[WC] FeRuIn2O6 (R3, rhombohedral) (remark: doubtful: the average over energy may be far from the value at the Fermi level itself, and can even change the other way): density of states within about 0.2 eV of the Fermi level = 0.712 states/eV per atom, spin polarisation near the Fermi level = 9.31 %
[WC] MoHfN2 (P4/mmm, tetragonal): density of states within about 0.2 eV of the Fermi level = 0.612 states/eV per atom, mean Fermi velocity = 4.998 10⁵ m/s